Simulation summary

Mo₂CoNi (100) (I4/mmm, no. 139), 5.5-Å-thick slab by GGA-PBEsol => N(E) within ~0.2 eV of EF 1.117 states/eV per atom, spin polarization near EF -3.94 %, highest spin moment of any atom 0.714 μB
NbTi₂SiC₄ (112̄0) (P3m1, no. 156), 6.5-Å-thick slab by r²SCAN => calculated band gap 0.0 eV
Ag7Al (Fm-3m), Ga substituting for Al, 1 in 4 by r²SCAN => a 8.166 angstrom, average bond length at the dopant site (12 nearest neighbors) 2.900 angstrom, volume change per atom 0.107 %
KBiS₂ (101̄0) (P3̄m1, no. 164), 7.0-Å-thick slab by TPSS (remark: doubtful: it includes the strain energy of another functional's geometry) => surface energy σ 0.3 J/m²
Li3PSe4 (I-42m) by HSE06 => a 5.898 angstrom, c-axis lattice parameter 10.56 angstrom, volumetric mass density 3.325 g/cm³, mean nearest-neighbour distance 2.342 angstrom, average distance from Li to its 4 nearest neighbors 2.569 angstrom
Sc₆RuCo (I4/mmm, no. 139), neutral v_{Co}, 32 atoms per supercell by r²SCAN (remark: doubtful) => total magnetic moment per cell 10.1 μB
cubic Nb₃Sn, Na_{Sn}, with 12.5% sodium by r²SCAN => a 5.307 angstrom, average bond length at the dopant site (12 nearest neighbors) 3.013 angstrom, volume change per atom 0.177 %
MgAgInS₃ (Cm, no. 8) by r²SCAN => volumetric mass density 3.973 g/cm³, mean nearest-neighbour distance 2.451 angstrom, a 13.50 angstrom, unit-cell edge length b 4.052 angstrom, c-axis lattice parameter 5.796 angstrom, ∠(a, c) of the conventional cell 115.2 degrees